First-principles data

According to r2SCAN+rVV10, interstitial Ag in Mg4In4SiTe12 (space group I-4) has a volume that one added Ag atom takes up of 32.8 Å³ and a change of the cell's net moment with one Ag atom added of 0.00 μB.